DFT results

We ran rev-vdW-DF2 on CH3NHCH2CH2N(CH3)CH3 adsorbed on Al-terminated NiAl(100) and found that its d_min(N–Al), adsorbate N to surface Al is 2.10 Å, its maximum C–N bond distance in the adsorbate is 1.49 Å and its C–C bond distance in the adsorbate is 1.53 Å.